Computed values

With DFT-r2SCAN, we obtain for Sc diffusion via vacancies in IrAl (space group Pm-3m, No. 221) (on the Ir sublattice, in a pair with one Ir vacancy) a Bader charge of Sc in the lowest-energy configuration of 1.43 e, a magnetic moment of Sc in the lowest-energy state of 0 μ_B, a relaxation volume in the lowest-energy state of 2.2 Å^3, a d_min(Sc-Al) in the lowest-energy configuration of 2.70 angstrom and a d_min(Sc-Ir) in the lowest-energy configuration of 2.90 angstrom.

With DFT-r2SCAN, we obtain for Ag at the Σ5 (001) twist grain boundary in fcc Ir (1 solute atom per 0.74 nm²) (remark: not checked against measurements) an E_seg^FS (substitutional site in bulk Ir → most stable site on either fracture surface, negative = bound) of -1.96 eV.

Calculations on N on Si's site with added H near the interface of pseudomorphic Si0.5Ge0.5 on Si(001) (3.1 Å deep in Si, measured from interface 1) with DFT-r2SCAN (remark: one site in one model; this method missed its lab check) yield a silicon-hydrogen bond length, charge state 0 of 1.471 angstrom, a harmonic Si-H stretch wavenumber, charge state 0 of 2269 cm^-1, an anharmonically corrected Si-H stretching frequency, q = 0 of 2175 cm^-1, a harmonic Si-D stretch wavenumber at charge state 0 of 1633 cm^-1 and a Si-D local vibrational mode (LVM) frequency with anharmonic correction, charge state 0 of 1585 cm^-1.

With DFT-r2SCAN, we obtain for C_N in β-Si3N4 (substitutional C at the nitrogen 2c site (threefold axis), q = +1, relaxed away from the site) an on-site spring constant k_min of carbon in the most compliant direction of 12.2 eV/Å², an intermediate principal on-site spring constant k_mid of carbon of 29.7 eV/Å² and an on-site IFC of C (stiffest axis) of 29.7 eV/Å².

With DFT-r2SCAN, we obtain for an O atom (bonded to 1 In and 2 Ga; 3.36 Å from the defect) at an O vacancy (charge +2; the missing O was bonded to 1 In and 2 Ga; nearest metals In at 2.3 Å, Ga at 2.3 Å, Ga at 2.4 Å, In at 2.9 Å and In at 3.4 Å) in amorphous mixed oxide of indium, gallium and zinc in the atomic proportions 3:2:1 (remark: not checked against measurements; a learned potential made the glass; includes a lasting rearrangement of the glass; without the cell's charged background, about 0.2 eV higher per unit of positive charge; with the core hole its sign may differ) an O 1s XPS binding energy shift (initial-state approximation) referenced to the mean of all O sites in the defect-free film of 0.15 eV and a defect-induced initial-state shift in the O 1s binding energy of the same atom of 0.29 eV.

With DFT-HSE06, we obtain for the (P_N–Fe_Ga) defect complex in GaN (charge -1, spin 2, about Cs symmetry, nucleus: Ga with 4 N at 1.91 to 1.96 Å, 3.14 Å from the atom with the most spin, mean of 2 alike) a nuclear quadrupole coupling constant (NQCC) of gallium-69 of -12.5 MHz, an EFG asymmetry parameter η of 0.39, a net spin within the atom's Voronoi cell of 0.008 electrons, an integrated s spin density inside the atomic PAW sphere of 0.003 electrons, a local p-channel spin population (PAW-sphere projection) of 0.003 electrons and a d-orbital spin population in the atom's PAW sphere of 0.003 electrons.

With PBEsol ΔSCF on r2SCAN geometries, we obtain for the (N_O–Hf_Al) defect complex in rhombohedral perovskite LaAlO3 (charge 0, atom: N with 1 Al at 1.86 Å, 1 Hf at 1.98 Å and 4 La at 2.51 to 2.91 Å, part of the defect) (remark: such values missed their lab check) a ΔEB(N 1s) relative to N_O (q = -1) of 0.41 eV.

Calculations on the dissociation of SiHCl3* into SiHCl2* and Cl* on the Si-terminated NiSi2(111) surface precovered with 15.6 Si atoms/nm² (cell cross-section 1.15 nm^2) with optB88-vdW//rev-vdW-DF2 (remark: the same calculation in rev-vdW-DF2 missed its lab check on clean surfaces' barriers; the saddle is mainly another motion than the bond's breaking) yield an Ea from the adsorbed reactant of 0.45 eV, a transition-state energy referenced to the vapor-phase reactant of 0.00 eV and a change in transition-state energy from the clean surface, with both energies relative to the gas of 0.02 eV.